r2SCAN+rVV10//rev-vdW-DF2 gives the reaction Co(acac)2* → Co(acac)* + acac* on Co/Si-terminated CoSi(100) precovered with 3.8 I per nm² (1.56 nm² cell, acac: acetylacetonate) (remark: the same calculation in rev-vdW-DF2 missed its lab check on clean surfaces' barriers; the energy of spin polarization is rev-vdW-DF2's; a pose with a barely broken bond is lower; an adsorbed state may be short-lived; the surface itself rearranges; the search may have missed a lower arrangement of the layer; a lower path may have been missed; only an estimate, as no saddle converged; the slab's lower magnetic state isn't used; may be off by tenths of an eV, from the treatment of spin; may be bound too weakly, as this method favours another spin) an activation barrier from the adsorbed reactant of 0.70 eV.
r2SCAN+rVV10 predicts that tetragonal SrTiO$_3$(001) with TiO$_2$ termination, initially bare, after uptake of 7.4 HF/nm² (A = 1.21 nm² per surface cell) (remark: a rebuilt layer, which a real surface needn't reach) has a mean Bader charge before the modification (surface Sr bonded to 1 F of the added atoms) of 1.62 e, a mean Bader charge after the modification (surface Sr bonded to 1 F of the added atoms) of 1.63 e, a mean length of the intact back bonds to O before the modification (surface Sr bonded to 1 F of the added atoms) of 2.697 Å and a mean length of the intact back bonds to O after the modification (surface Sr bonded to 1 F of the added atoms) of 2.722 Å.
DFT-r2SCAN predicts that a triply Ge-backbonded Ge dangling-bond defect with additional H close to where SiO$_2$ meets the (001) face of germanium (1.0 Å from interface 2 on the Ge side) (remark: one site in one model; a lower structure may be missing; not checked against measurements) has a passivation reaction energy (negative if exothermic) exchanging atoms with H2 molecules (Fermi level at mid-gap of Ge) of -0.38 eV.
r2SCAN on HSE06 geometries predicts that the Ir$_{i}$ defect in beta-silicon nitride (charge -2, spin 1/2, about C3h symmetry, nucleus: Ir with 3 Si at 2.45 Å and 3 N at 2.57 Å, part of the defect and with the most spin) (remark: transition-metal guests' couplings missed their lab check; this charge is never the stable one; the orbital term is left out, and may be large; the isotropic part lacks core polarization; in a test radical the isotropic part was over 25% off the all-electron value) has an axial ¹⁹³Ir hyperfine coupling b (A∥ = a + 2b) of -3.56 MHz.
DFT-HSE06 predicts that the C$_{O}$–La$_{Hf}$ complex in monoclinic hafnium oxide (charge +2, spin 1/2, on the O site with 3 Hf at a mean 2.08 Å, about C1 symmetry, nucleus: O with 1 C at 1.42 Å and 3 Hf at 2.21 to 2.34 Å, 1.42 Å from the atom with the most spin) has an isotropic ¹⁷O hyperfine coupling a of -11.7 MHz, an axial ¹⁷O hyperfine coupling b (A∥ = a + 2b) of -13.9 MHz, a quadrupole coupling eQVzz/h of ¹⁷O of -7.72 MHz, a field-gradient asymmetry η of 0.50, a net spin on the atom (in its Voronoi cell) of 0.084 electrons and a net s spin on the atom (in its PAW sphere) of 0.001 electrons.
HSE06-D3(BJ)//r2SCAN+rVV10 gives the etch step (*Si)(*SiH)2SiBr + Br(g) → (*SiH)2SiBr2 + *Si• (Br• breaking the Si-Si back bond) on Si(110) with one H on each top Si atom (A = 1.25 nm² per surface cell) (remark: this method missed its lab check on barriers; a barrierless path may exist; a lower path may exist; semilocal DFT tends to lower or remove radicals' barriers; the etchant has already bound at the start; the saddle covers only part of the step; the saddle may be that of another motion) a reverse barrier of 0.79 eV.
LAK on r2SCAN geometries predicts that a Ga atom (bonded to 4 O; 3.07 Å from the defect) at an O vacancy (charge 0; the missing O was bonded to 1 In, 1 Ga and 1 Zn; nearest metals Ga at 1.7 Å, Zn at 1.7 Å, In at 2.9 Å, Ga at 3.1 Å and Ga at 3.2 Å) in In-Ga-Zn oxide (amorphous, 1:2:1 metal atomic ratio) (remark: such values missed their lab check; a learned potential made the glass; includes a lasting rearrangement of the glass; the sign means little, as η is near 1) has a quadrupole coupling C_Q of ⁷¹Ga of 13.0 MHz.
DFT-r2SCAN gives an O atom (bonded to 1 In, 1 Ga and 2 Zn at 1.93 to 2.30 Å) in In-Ga-Zn oxide (amorphous, 2:1:3 metal atomic ratio) (quenched sample no. 5, free of defects) (remark: such values missed their lab check; a learned potential made the glass) a quadrupole coupling C_Q of ¹⁷O of -1.95 MHz and a field-gradient asymmetry η of 0.76.
DFT-r2SCAN predicts that monoclinic (P21/c) HfO2 with Sc on 6.25% of the cation sites and P on 6.25% of the cation sites (stress-free, one quasi-random Hf28Sc2P2O64 cell) (remark: not checked against measurements) has an energy relative to the polar Pca21 phase of -76.4 meV per formula unit.
DFT (LDA) gives the AbBcA BaCcB configuration of double-layer Al$_2$Se$_3$ (α-In$_2$Se$_3$ structure type, outer cations tetrahedral, inner cations octahedral) (sites labeled bottom to top, uppercase for anions and lowercase for cations) (remark: not checked against measurements) a valence band maximum relative to the vacuum above of -4.761 eV and a conduction band minimum relative to the vacuum above of -3.343 eV.
BEEF-vdW on rev-vdW-DF2 geometries predicts that an ordered monolayer of the carboxylic acid C13H10O2 (R-COOH → RCOO* + ½ H2, R = biphenyl-4-yl) on clean Co(0001) single-crystal surface (packing density 3.81 molecules/nm², 2 per supercell) (remark: this kind of calculation missed its lab check; such changes were mostly too negative) has a change in work function on coating of -1.42 eV.
HSE06 on r2SCAN geometries predicts that an O atom (bonded to 1 In and 2 Ga; 2.72 Å from the defect) at an O vacancy holding one H (charge -1; as H on metal; the missing O was bonded to 2 In and 1 Ga; nearest metals Ga at 1.7 Å, In at 1.8 Å, In at 2.2 Å, Ga at 3.1 Å and Ga at 3.4 Å) in In-Ga-Zn oxide (amorphous, 3:2:1 metal atomic ratio) (remark: such values missed their lab check; a learned potential made the glass; it may ionize in a larger cell; metals trap two of the electrons, and in HSE06 such forms are almost never as stable as charge +1) has a quadrupole coupling C_Q of ¹⁷O of 5.96 MHz.
DFT (LDA) gives t-HfO$_2$:Nd (P42/nmc) with 6.25% Nd on the cation sublattice and 1.56% charge-compensating V_O on the O sublattice (in-plane lattice fixed to the polar phase's (111) plane at -2% biaxial strain, most stable orientation of this phase, one Hf$_{30}$Nd$_2$O$_{63}$ special quasirandom structure) (remark: the same calculation in r2SCAN+rVV10 missed its lab check; the tetragonal cell is distorted, and is tetragonal only on average) an energy relative to the polar Pca21 film of -1.1 meV per formula unit.
HISS predicts that the C$_{O}$–H$_{i}$ complex in ordered Hf$_{0.5}$Zr$_{0.5}$O$_2$ (space group Pc, #7) (O site, CN = 2 Hf + 2 Zr, ⟨d⟩ = 2.19 Å, M = 1 μB (q = 0) and 0 μB (q = -1), metastable geometry for q = 0) (remark: one charge is never the lowest (negative U); this method missed its lab check) has a transition level above valence band (0/-1) of 3.13 eV and a transition level below conduction band (0/-1) of 3.37 eV.
rev-vdW-DF2 on r2SCAN+rVV10 geometries gives one C atom on free-standing graphene with a divacancy rebuilt as three pentagons and three heptagons (remark: r2SCAN+rVV10 missed the one such barrier measured; bonds of the sheet break open; may not be converged; only between two bound sites, not for getting free; leaving the opening costs more; changing places with one of the sheet's atoms may be far easier; partly strain, at r2SCAN+rVV10's lattice constant) a barrier to pass through the sheet from where it lands of 0.53 eV.
harmonic transition-state theory on optB88-vdW//rev-vdW-DF2 predicts that the dissociation of adsorbed Si$_3$H$_8$ into adsorbed SiH$_3$SiHSiH$_3$ and H on Br-covered, Si-terminated tetragonal MoSi$_2$(112) (6.5 Br nm⁻²) (lateral cell area: 1.24 nm²) (remark: the same calculation in rev-vdW-DF2 missed its lab check on clean surfaces' barriers; the surface itself rearranges; the layer rearranges into a higher form than its reference, and a lower one may exist; the layer has a lower arrangement that the search missed) has a log10 of the backward rate constant in s⁻¹ (300 °C, per site at unit coverages) of 2.7.
LAK on r2SCAN geometries gives an In atom (bonded to 6 O; 3.31 Å from the defect) at interstitial H (charge -1; as a hydroxyl; nearest metals Zn at 2.2 Å, In at 2.5 Å, Zn at 2.5 Å, Zn at 2.6 Å and Zn at 2.7 Å) in amorphous In-Zn mixed oxide with a molar In-to-Zn ratio of 1:2 (remark: such values missed their lab check, which had only other elements; a learned potential made the glass; it may ionize in a larger cell; metals trap two of the electrons, and in HSE06 such forms are almost never as stable as charge +1; includes a lasting rearrangement of the glass) a quadrupole coupling C_Q of ¹¹⁵In of -97 MHz.
RPBE on r2SCAN geometries gives Sb_Ta substitutional defect in amorphous Cu$_{50}$Ta$_{50}$ (arithmetic mean over sites) (remark: not checked against measurements; a learned potential made the glass; only 2 sites gave a value; sites were chosen for an easy hop of the host's atom) a binding energy to a neighbouring Ta vacancy (positive if they attract) of 0.32 eV and a barrier to hop into a neighbouring Ta vacancy of 0.33 eV.
TASK predicts that an interstitial O atom close to the interface of amorphous HfO$_2$ with single-layer WSe$_2$ (0.1 Å into the monolayer WSe2 from interface 1, bonded to 1 Hf + 1 Se at charge 0, bonded to 3 Hf at charge -2) (remark: one site in one model; includes a wider rearrangement of the stack; the defect moves or rebonds away from this site; not converged with the cell's size; its depth differs with its charge; the same calculation in HSE06 missed its lab check) has an effective correlation energy U (charge -1) of -1.92 eV.
G0W0@ωB97X-D3(BJ)//ωB97X-D3(BJ) predicts that gaseous Co(CO)2(NO)(SMe2) (name: dicarbonyl(dimethyl sulfide)(nitrosyl)cobalt) (remark: not checked against measurements; spin-contaminated) has a binding energy of occupied level 7 (counted from the highest, with levels of like energy grouped) of 9.2 eV, a binding energy of occupied level 8 (counted from the highest, with levels of like energy grouped) of 9.4 eV, a binding energy of occupied level 9 (counted from the highest, with levels of like energy grouped) of 10.2 eV, a binding energy of occupied level 10 (counted from the highest, with levels of like energy grouped) of 10.5 eV, a binding energy of occupied level 11 (counted from the highest, with levels of like energy grouped) of 12.4 eV and a binding energy of occupied level 12 (counted from the highest, with levels of like energy grouped) of 12.5 eV.
rev-vdW-DF2 gives Al(CH3CH(CH2)CH3)2(MeCp) adsorbed on Al-terminated D023-ZrAl3(110) a shortest bond from adsorbate Al to surface Al of 2.83 Å, a shortest bond from adsorbate Al to surface Zr of 3.12 Å, a longest Al-C bond length within the adsorbate of 2.14 Å and a longest C-C bond length within the adsorbate of 1.55 Å.
harmonic transition-state theory on rev-vdW-DF2 gives MoO$_2$Br$_2$* → MoO$_2$Br* + Br* on Mo(110) already carrying 10.7 × 10¹⁴ NH/cm² (lateral cell area: 1.12 nm²) (remark: this method missed its lab check on clean surfaces' barriers; the layer rearranges into a higher form than its reference, and a lower one may exist; may be too fast, as any rise to the separated fragments isn't counted) a log10 of the forward rate constant in s⁻¹ (200 °C) of 4.5, a log10 of the forward rate constant in s⁻¹ (300 °C) of 5.9 and a log10 of the forward rate constant in s⁻¹ (400 °C) of 6.9.
DFT-r2SCAN predicts that Li interstitial in a-NbN (relaxation started from the biggest holes in the network, averaged over sites) (remark: not checked against measurements; a learned potential made the glass) has a solution energy (against bulk Li) of -0.70 eV.
ωB97M-V/C-PCM//B3LYP-D4 gives Si(OH)F$_2$–OSiH$_3$ + H$_3$O⁺(aq) (Si–O acid hydrolysis, SiO$_2$ cluster model) (6 added explicit waters, c(etchant) = 1 mol/L, along the associative path) (remark: this method missed its lab check; the change with temperature is unreliable; probably too high, as the hydronium must stay beside the bond) a log10 of the Eyring rate per bond in s⁻¹ (80 °C, 1 mol/L of etchant) of -0.9 and a log10 of the Eyring rate per bond in s⁻¹ (160 °C, 1 mol/L of etchant) of -0.5.